Calculated properties

According to rev-vdW-DF2, the reaction CH3CH2C* → CH3CHC* + H* on Al-terminated Ni2Al3(10-11) has a C–H distance in the transition state, breaking bond of 1.91 Å, a ν$_{imag}$ of the transition state (magnitude, slab frozen) of 482 1/cm, a q$_{Bader}$(ads) at the TS of -2.46 e and a change in forward activation energy on including zero-point energy of -0.18 eV. At the PBEsol ΔSCF on r²SCAN+rVV10 geometries level, a surface Mo atom (bonded to 10 Mo, and to F of the adsorbate; 0.1 Å above the adsorbate-free surface's top heavy atom) beside intact adsorbed SiMe3F on bare Mo(110) (coverage 0.89 per nm²) (remark: its lab check passed, but had no case like this; at best metastable, as a reacted form is lower) shows an E$_{B}$(Mo 3d5/2) (E$_{F}$ = 0, calibrated to one experimental line) of 227.83 eV and an E$_{B}$(Mo 3d5/2) − E$_{B}$(substrate Mo 3d5/2) of -0.07 eV. At the r²SCAN level, an O atom (bonded to 2 Ga and 1 Zn; 3.61 Å from the defect) at an O vacancy holding one H (charge +1; as H on metal; the missing O was bonded to 1 Ga and 3 Zn; nearest metals Ga at 1.8 Å, Zn at 2.3 Å, Zn at 2.4 Å, Zn at 2.5 Å and Zn at 3.6 Å) in a-Ga-Zn-O (cation ratio Ga:Zn = 1:2) (remark: such values missed their lab check; a learned potential made the glass) shows a ¹⁷O quadrupolar coupling constant C_Q of 4.59 MHz and a η$_{Q}$ of 0.83. At the rev-vdW-DF2 level, atomic Ru adsorbed on Al/Ru-terminated RuAl(110) shows a minimum Ru-Ru bond length between adsorbate and surface of 2.33 Å and a d$_{min}$(Ru–Al), adsorbate Ru to surface Al of 2.60 Å.